Simulation summary

Formula & Space group & System & Theory & Remark & Substitution energy [eV] \\
\hline
NbPt$_2$ intermetallic & Immm, no. 71 & Au$_{\mathrm{Pt}}$ center, 1-in-18 replacement & SevenNet-l3i5 (machine-learned potential) & - & 0.79 \\
ilmenite-type ZnGeO$_3$ & - & Au$_{\mathrm{Zn}}$ center, 1-in-8 replacement & r²SCAN & doubtful: two programs disagree under PBEsol & 5.55 \\
MgCdSi2P4 & I-4 & Ge substituting for Si (site 1 of 2), 1 in 8 & N12 & - & 0.44 \\
Ta$_2$VRu$_5$ intermetallic & Pbam, no. 55 & Hf$_{\mathrm{V}}$ center, 1-in-4 replacement & r²SCAN & doubtful & -0.08 \\
CoNi$_3$Cu$_4$ intermetallic & P4mm, no. 99 & Li$_{\mathrm{Cu}}$ center (site 2 of 3), 1-in-16 replacement & r²SCAN & - & 0.01 \\
full-Heusler AlMn$_2$Ti & - & Sn$_{\mathrm{Al}}$ center, 1-in-8 replacement & PET-OMat-S (machine-learned potential) & - & 0.76 \\
MnIr$_3$Al$_2$ intermetallic & P$\bar{3}$m1, no. 164 & Ge$_{\mathrm{Al}}$ center, 1-in-12 replacement & r²SCAN & - & 1.75 \\
BeB$_2$C$_2$ & Pmmn, no. 59 & Al$_{\mathrm{B}}$ center (site 3 of 3), 1-in-16 replacement & r²SCAN & - & 3.85 \\
strontium magnesium gold germanide Sr$_2$MgAu$_4$Ge$_3$ & P$\bar{4}$m2, no. 115 & Ag$_{\mathrm{Au}}$ center (site 1 of 3), 1-in-16 replacement & r²SCAN & - & 0.34 \\
Pt$_3$HfSe$_5$Te$_3$ & P3m1, no. 156 & As$_{\mathrm{Se}}$ center (site 4 of 5), 1-in-15 replacement & r²SCAN & doubtful: it includes the strain energy of another functional's geometry & 0.20 \\
Y$_4$PdAg$_2$Ga intermetallic & R$\bar{3}$m, no. 166 & Cd$_{\mathrm{Ga}}$ center, 1-in-4 replacement & r2SCAN+rVV10 & - & 0.64 \\
In$_2$ZnSSe$_3$ & P1, no. 1 & I$_{\mathrm{Se}}$ center (site 2 of 3), 1-in-15 replacement & PET-OMat-S (machine-learned potential) & - & 0.37 \\
FeB-type ZrGe & - & As$_{\mathrm{Ge}}$ center, 1-in-16 replacement & PBEsol & - & -0.05 \\
Pd3NiGa4 & R3 & Au substituting for Ni, 1 in 4 & PET-OMat-S (machine-learned potential) & - & 0.16 \\
palladium telluride PdTe$_5$ & P2/m, no. 10 & Pb$_{\mathrm{Pd}}$ center, 1-in-4 replacement & r²SCAN & - & 0.86 \\
zirconium sulfide ZrS$_3$ & P2$_1$/m, no. 11 & Mn$_{\mathrm{S}}$ center (site 1 of 3), 1-in-24 replacement & r2SCAN+rVV10 & doubtful & 0.60 \\
Sn$_2$GeTe$_4$ & P$\bar{1}$, no. 2 & Sb$_{\mathrm{Sn}}$ center, 1-in-10 replacement & MACE-MPA-0 (machine-learned potential) & - & 0.19 \\
Nb$_4$Al$_3$ intermetallic & Cmmm, no. 65 & Sn$_{\mathrm{Al}}$ center, 1-in-12 replacement & PET-OMAD-S (machine-learned potential) & - & 0.91 \\
tetragonal TiSrO$_3$ & - & Pb$_{\mathrm{Sr}}$ center, 1-in-8 replacement & PBEsol & - & 4.46 \\
strontium scandium titanium oxide Sr$_3$ScTi$_2$O$_9$ & P$\bar{3}$m1, no. 164 & La$_{\mathrm{Sr}}$ center (site 2 of 2), 1-in-6 replacement & r²SCAN & - & -3.48 \\
Pd$_{13}$Ag$_3$ intermetallic & Amm2, no. 38 & Cu$_{\mathrm{Pd}}$ center (site 5 of 7), 1-in-26 replacement & r2SCAN+D3(BJ)-ATM & doubtful: it includes the strain energy of another functional's geometry & -0.06 \\
indium aluminum carbide InAl$_2$C & P6$_3$/mmc, no. 194 & Zn$_{\mathrm{In}}$ center, 1-in-8 replacement & PET-MAD-S 1.6 (machine-learned potential) & - & -0.12 \\
NbPd$_2$ intermetallic & Immm, no. 71 & Bi$_{\mathrm{Nb}}$ center, 1-in-9 replacement & optB88-vdW & doubtful: it includes the strain energy of another functional's geometry & 2.10 \\
strontium lead fluoride Sr$_5$Pb$_3$F & Fmmm, no. 69 & P$_{\mathrm{F}}$ center, 1-in-4 replacement & SevenNet-0 (machine-learned potential) & doubtful: a label or description may not fit the structure that was computed & 5.04 \\
Ga$_2$SeS & - & I$_{\mathrm{Se}}$ center in a sheet, 1-in-8 replacement & PBEsol & - & 1.58 \\
Sr$_2$Pt$_5$Ag$_5$ intermetallic & Pmmm, no. 47 & Cu$_{\mathrm{Ag}}$ center (12-fold site), 1-in-10 replacement & PET-OMat-S (machine-learned potential) & - & -0.06 \\
CsCl-type CaHg & Pm-3m & Ag substituting for Hg, 1 in 16 & PBEsol & - & 0.68 \\
Al$_3$InB$_2$As$_6$ & P1, no. 1 & Pb$_{\mathrm{Al}}$ center (site 2 of 3), 1-in-6 replacement & WC & doubtful: it includes the strain energy of another functional's geometry & 2.06 \\
MgZnGa & P-6m2 & Li substituting for Zn, 1 in 12 & PBEsol & doubtful: the cell's symmetry or starting geometry may have kept it from a lower structure & -0.27 \\
tin germanide SnGe & P$\bar{4}$m2, no. 115 & Sb$_{\mathrm{Sn}}$ center (site 1 of 2), 1-in-16 replacement & PBEsol & doubtful & 0.24 \\
ScBi2AlO6 & P21/c & Pb substituting for Bi, 1 in 8 & PBEsol & - & 1.10 \\
lanthanum indium oxide La$_5$In$_3$O & Fmmm, no. 69 & Zn$_{\mathrm{In}}$ center (9-fold site), 1-in-12 replacement & HSE06 & - & 0.89 \\